Simulation summary

subsurface interstitial Cl under the Si/Ti-terminated C54-TiSi2(131) surface, axes a < b < c, 1.4 Cl atoms/nm², most stable site 2.15 to 4.3 Å deep by rev-vdW-DF2 (remark: a host atom moved far off its site; metastable, as a structure with a displaced host atom lies over 1 eV lower) → frequency ν of the softest of the three localized Cl modes with the host held fixed 188 cm^-1, second lowest of the three Cl normal-mode frequencies in a rigid host 202 cm^-1, Cl local vibrational mode (LVM) frequency, highest of three, host frozen 377 cm^-1
zinc(II) selenide (ZnSe) by HSE06 → onsite force constant Φii of the selenium atom along any direction 8.6 eV/Å²
bare Ge(100), with buckled dimers (p(2×2)), surface Ge atom (bonded to 3 Ge, and to C of the adsorbate; 0.4 Å below the adsorbate-free surface's top heavy atom; one of 2 alike) beside the adsorbed product of the step AlMe2* → AlMe* + Me* (earlier: AlMe3 monomer dissociates at its bond to Me), coverage 0.78 per nm² by HSE06 ΔSCF on r2SCAN+rVV10 geometries (remark: its lab check passed, but had no case like this; a 3p hole stands in for the 3d one; the product may have lower forms) → Ge 3d5/2 core ionization energy (relative to the vacuum level of the surface with no adsorbate, calibrated using one experimental peak) 33.84 eV, ΔBE(Ge 3d5/2) vs. the substrate peak 0.02 eV
CH adsorbed on Al-terminated NiAl(100) by rev-vdW-DF2 → Bader charge on the adsorbate (net) -2.15 e, Δφ on adsorption at 1.0 nm² per adsorbate -0.13 eV, ω_max of the adsorbate (harmonic) 2909 cm^-1
a-InGaZnO (In:Ga:Zn = 3:2:1), In atom (bonded to 5 O; 2.69 Å from the defect) at interstitial H (charge -1; as a hydroxyl; nearest metals In at 2.6 Å, Zn at 2.6 Å, In at 2.7 Å, Ga at 2.8 Å and Ga at 3.0 Å) by HSE06 on r2SCAN geometries (remark: such values missed their lab check, which had only other elements; a learned potential made the glass; it may ionize in a larger cell; metals trap two of the electrons, and in HSE06 such forms are almost never as stable as charge +1) → ¹¹⁵In quadrupolar coupling constant C_Q 145 MHz
gas-phase dissociative electron attachment e⁻ + SbMe2(NHtBu) → SbMe(NHtBu) + CH3⁻ by CCSD(T)//ωB97X-D3(BJ) (remark: not checked against measurements) → minimum energy thermochemically required for the reaction at 0 K 2.39 eV
amorphous Ga-Zn mixed oxide with a molar Ga-to-Zn ratio of 2:1, O atom (bonded to 2 Ga and 1 Zn; 2.82 Å from the defect) at an O vacancy holding one H (charge +1; as H on metal; the missing O was bonded to 2 Ga and 2 Zn; nearest metals Zn at 1.9 Å, Ga at 1.9 Å, Zn at 2.4 Å, Ga at 2.4 Å and Zn at 3.4 Å) by r²SCAN (remark: such values missed their lab check; a learned potential made the glass) → ¹⁷O NMR quadrupolar coupling parameter C_Q 5.24 MHz, η (EFG) 0.23
monoclinic HfO2(-111) hydroxylated to 2.3 terminal OH/nm² and 2.3 bridging OH/nm², with 2.3 H2O/nm², reaction O-H* + BCl3 → O-BCl2* + HCl (first ligand exchange), simulation cell of area 1.31 nm² by HSE06-D3(BJ)//r2SCAN+rVV10 (remark: not checked against measurements; includes a rearrangement of the surface; other bonds change too) → adsorption energy E_ads of the reactant (negative = exothermic) -2.32 eV
the gas-phase oxidative addition Ru(PhEt) + SiHCl3 → RuH(SiCl3)(PhEt), PhEt: ethylbenzene by ωB97X-D3(BJ) (ωB97X-V for some structures) (remark: an atom bridges the metal and another atom in the product) → ΔS of reaction at 1 bar and 298 K -191.3 J/(mol K), zero-point energy correction to the reaction enthalpy 7.5 kJ mol⁻¹
monoclinic ZrO2 (P21/c), Ag on Zr's site, charge -2, spin 1/2, about C1 symmetry, nucleus: Zr with 7 O at 1.97 to 2.28 Å, 3.84 Å from the atom with the most spin by PBEsol on HSE06 geometries (remark: hardly checked against measurements for such a metal; the isotropic part lacks core polarization) → ⁹¹Zr anisotropic hyperfine coupling constant b (A∥ = a + 2b) -1.41 MHz
excess carbon atom in a-Al60Ti40, in one cell, at the highest saddle of the easiest endless path, with nearby atoms Ti 1.97, Ti 1.97, Ti 2.00, Al 2.07 Å away, without zero-point energy by RPBE on rescaled r2SCAN geometries (remark: not checked against measurements; for H in metallic glasses such barriers are mostly above the measured ones; a learned potential made the glass) → activation energy for carbon permeation per atom, relative to diamond 0.86 eV, diffusion barrier 1.99 eV
gaseous WCl5(NMe3)⁻, triplet, anion of: pentachloro(trimethylamine)tungsten by PBE0-D3(BJ)//ωB97X-D3(BJ) (remark: the singlet is spin-contaminated, so the true gap is probably about twice this) → singlet–triplet splitting ΔEST (singlet minus triplet, no ZPE) 0.35 eV
amorphous Si3N4 bearing 4.3 NH2 groups and 4.3 NH groups per square nanometer, C atom (in C11H20O2; bonded to 2 C and O) of reacted 2,2,6,6-tetramethyl-3,5-heptanedione (enol) (inserted into a surface Si-N bond), adsorbed at a surface density of 0.43 × 10¹⁴ per cm² by PBEsol ΔSCF on r2SCAN+rVV10 geometries (remark: not checked against measurements; one small patch, and a learned potential made the glass; the surface is metastable, as it has a lower form; other products may be lower) → core-level C 1s binding-energy shift (relative to C bonded to O and 2 C in gaseous Hthd, 1.32, 1.37 and 1.51 Å from its heavy neighbours) -2.03 eV
amorphous In-Ga-Zn oxide (In:Ga:Zn = 1:4:1), O atom (neighbours Ga at 1.81 Å (which has 5 O), Ga at 1.91 Å (5 O), Zn at 1.94 Å (5 O)), defect-free, quenched sample 4, 1 eV broadening, energy scale calibrated to ZnO's measured peak by LAK with a full core hole on r2SCAN geometries (remark: not checked against measurements; a learned potential made the glass) → X-ray absorption cross-section σ at O K-edge peak 1 of 3 0.93 Mb, maximum cross-section σ_max of O K-edge absorption peak 2 of 3 0.96 Mb, O K-edge NEXAFS cross section at the 3rd of 3 maxima 0.78 Mb
Mo(110)-(2×1)-O with O in threefold hollows at half-monolayer coverage, band of the C-H stretch of CH3 bonded to N (the lower in wavenumber of 2 such; one mode per cell) at the reacting site after the step SiMe3(NMe2) → SiMe3* + NMe2*, simulation cell of 1.1 nm² by r2SCAN+rVV10 (remark: such values missed their lab check in r2SCAN+rVV10; the product may have lower forms) → harmonic frequency 2809 cm^-1, fundamental frequency in the Morse oscillator model 2645 cm^-1, harmonic frequency of the deuterated isotopologue (D replacing H) 2041 cm^-1
α-aluminum oxide, (Mg(Al) + Ga(Al)) complex, charge 0, spin 1/2, about C1 symmetry, nucleus: Ga with 5 O at 1.84 to 2.08 Å, part of the defect, 2.33 Å from the atom with the most spin by PBEsol on HSE06 geometries (remark: the isotropic part lacks core polarization) → A_iso(⁶⁹Ga) -32.7 MHz, b(⁶⁹Ga) (axial hf term, A∥ = a + 2b) 1.72 MHz